Ca3CrN3 (Cmcm) was studied in r²SCAN, where its computed minimum direct band gap equals 0.45 eV.